Calculated properties

Crystal, Symmetry, Functional, Calculated smallest valence-to-conduction band separation at the same k-point [eV], ρ [g cm⁻³]
Lu2BiO4Br, Amm2, r2SCANh, 3.58, 8.45